Calculated properties

Formula  Space group  Functional  Result
Ba4ZnGaN4  P-1  optB86b-vdW  formation energy -0.63 eV/atom
cubic molybdenum ruthenium germanide (MoRuGe)  No. 216  r2SCAN  bulk modulus 214 GPa